transition-state theory on ωB97M-V//r2SCAN+rVV10 run on methylated a-SiO2 representing SiOCH, with surface densities of 2.8 nm⁻² for Si-CH3 and 1.4 nm⁻² for OH, reaction O-H* + HBpin → O-B(pin)* + H2 (HBpin = pinacolborane), supercell area 1.45 nm², p_gas = 10 Pa (remark: not checked against measurements; one patch of a glass that a learned potential made; the slab may have a lower form) finished: activation energy from the local Arrhenius slope for gaseous product desorption at 250 °C = 0.00 eV, log10 of the desorption rate constant of the gaseous product in s⁻¹ at 250 °C = 11.8
transition-state theory on rev-vdW-DF2//r2SCAN+rVV10 run on amorphous HfO2 with 6.7 OH per nm², reaction O-H* + Ru(EtCp)2 → O-Ru(EtCp)* + EtCpH (Ru(EtCp)2 = bis(ethylcyclopentadienyl)ruthenium), 1.19 nm² cell, gas at 10 Pa (remark: not checked against measurements; one patch of a glass that a learned potential made) finished: activation energy from the local Arrhenius slope for gaseous product desorption at 250 °C = 1.20 eV, log10 of the desorption rate constant of the gaseous product in s⁻¹ at 250 °C = 7.1